Calculated properties

optB88-vdW on rev-vdW-DF2 geometries predicts that an ordered monolayer of the thiol C12H26S (R-SH → RS* + H*, R = dodecyl, H* on a surface anion) on bare RuO2(110) (2.55 molecules per nm², 1 per cell) (remark: not checked against measurements; r2SCAN+rVV10's magnetism here may be an artefact; noisy by about 0.05 eV) has a surface work function prior to functionalisation of 5.75 eV.

optB88-vdW on rev-vdW-DF2 geometries predicts that an ordered monolayer of the thiol C8H18S (R-SH → RS* + ½ H2, R = octyl) on (111) face of bare aluminum (packing density 3.63 molecules/nm², 1 per supercell) (remark: not checked against measurements; noisy by about 0.05 eV) has a surface work function prior to functionalisation of 4.22 eV.

r2SCAN+rVV10 on rev-vdW-DF2 geometries gives an ordered monolayer of the phosphonic acid C11H25O4P (R-PO(OH)2 → RPO3H* + ½ H2, R = 11-hydroxyundecyl) on (111) face of bare iridium (packing density 3.93 molecules/nm², 1 per supercell) (remark: not checked against measurements) a surface work function prior to functionalisation of 5.63 eV.

optB88-vdW on rev-vdW-DF2 geometries predicts that an ordered monolayer of the thiol C6HF5S (R-SH → RS* + ½ H2, R = pentafluorophenyl) on (110) face of bare tantalum (packing density 3.72 molecules/nm², 2 per supercell) (remark: not checked against measurements; noisy by about 0.05 eV) has a surface work function prior to functionalisation of 4.99 eV.